* CaCu2In (space group Fm-3m): PBEsol softest optical mode frequency at q = 0 (negative if unstable) 78.20 1/cm